{"compound": "PbTi2O6", "space_group": "C2/m", "system": "electrons", "method": "HSE06 with spin–orbit coupling", "thermoelectric power at 900 K and a carrier density of 1e+18 cm⁻³ [uV/K]": -632, "thermoelectric power at 900 K and a carrier density of 1e+19 cm⁻³ [uV/K]": -435, "thermoelectric power at 900 K and a carrier density of 1e+20 cm⁻³ [uV/K]": -248, "thermoelectric power at 900 K and a carrier density of 1e+21 cm⁻³ [uV/K]": -95}
{"compound": "Mg4FeO5", "space_group": "P-1", "method": "r2SCAN+U and HSE06", "band center of the strongest IR absorption [cm^-1]": 373, "integrated intensity of the strongest infrared absorption band [km/mol]": 1324, "ΣI_IR [km/mol]": 6094, "wavenumber of the highest-lying longitudinal polar phonon [cm^-1]": 708}